DFT results

With the spin-polarised Bethe-Salpeter equation (on G0W0's levels from HSE06), we obtain for Mg4VO5 (I4/m) a lowest crystal-field (d-d) exciton energy calculated with the BSE of 1.34 eV.
Calculations on ilmenite-type zinc metagermanate with r2SCAN yield a theoretical band gap of 3.12 eV.
Calculations on tetragonal SnZn2S4 (No. 82) with r²SCANh, of the electrons alone, at long wavelengths yield a Δn of 0.006 and a refractive index (RI) of 2.320.
Calculations on TaPd (P4/nmm) with r2SCAN yield a volume of 16.4 Å3/atom.
Calculations on a (101) slab of orthorhombic MnLuSi (No. 62) with r2SCAN yield an E_vac − EF of 3.36 eV.
Calculations on gamma-molybdenum monocarbide with r2SCAN yield a modulus of rigidity (G) of 254 GPa and a modulus of elasticity of 618 GPa.
Calculations on the (221) surface of Y3GaO6 (Cmc21) with r²SCAN+rVV10 (remark: may be polar) yield a surface energy per unit area of 1.44 J m-2.
With r²SCAN+U, we obtain for monoclinic W2Mg4O9 (No. 15) a ρ of 6.30 g/cm3 and an energy above the convex hull of competing phases of 64 meV/atom.
With r2SCAN, we obtain for orthorhombic LaLuO3 (lanthanum lutetium oxide) (No. 62) a total (electronic + ionic) dielectric constant of 32.3. In experiments on LaLuO3 (Pnma), the static permittivity is 22 (perovskite, single crystal).
Calculations on ScLiSi2O6 clinopyroxene (No. 15) with HSE06 yield a magnetization M of 0.00 μ_B/atom.
With r2SCAN, we obtain for rhombohedral As2TeSe2 (No. 160) a theoretical band gap of 0.72 eV. When As2TeSe2 (amorphous) is measured, the optical gap is 1.01 eV (optical absorption edge).
Calculations on Cd3Te2S (Cmc21) (temperature: 300) with r²SCAN+rVV10 yield a maximum directional lattice thermal conductivity at 300 K from the Boltzmann transport equation with r2SCAN of 3.17 W m-1 K-1, an average LTC at 300 K excluding isotope scattering, from r2SCAN Boltzmann transport calculations of 2.99 W m-1 K-1, a relative weight of four-phonon processes in the scattering of heat-conducting phonons at 300 K (r2SCAN Boltzmann transport) of 27.6 %, a Λ50 at 300 K (phonon BTE, r2SCAN) of 141.8 nm, a κph,a (300 K, r2SCAN BTE) of 2.85 W m-1 K-1 and a lattice thermal cond. κ_latt ∥ b (T = 300 K, r2SCAN, Boltzmann eq.) of 2.87 W m-1 K-1.
With Boltzmann equation in r²SCAN, we obtain for Ba2TiO4 (P21/c) a wave-like tunneling fraction of the lattice thermal conductivity at 300 K from the Boltzmann transport equation with r2SCAN of 29.54 %, a ratio of the largest to the smallest principal lattice thermal conductivity at 300 K calculated with r2SCAN of 1.49, a lowest directional κL at 300 K (r2SCAN) of 1.03 W m-1 K-1, a mean phonon Γ/ω (r2SCAN, 300 K) of 4.9 % and an orientation-averaged phonon thermal conductivity at 300 K from r²SCAN Boltzmann transport calculations of 1.24 W m-1 K-1.
Calculations on a (10-10) slab of hexagonal tungsten monocarbide with r2SCAN yield a surface energy per unit area of 3.96 J m-2. Experiment gives WC (P-6m2) a mean surface energy of 2.8 J/m².
Calculations on spinel cobalt(II) chromite with r²SCAN+U with the gap of HSE06, with independent particles yield an Im(ñ) of the film at 193 nm of 0.61 and a n_film(193 nm) of 2.64.
With BSE on r²SCAN, we obtain for ximengite (bismuth orthophosphate) an O K-edge linear dichroism of 1.29 Mb and an energy of the first O K-edge peak below the conduction band minimum (BSE) of 0.7 eV.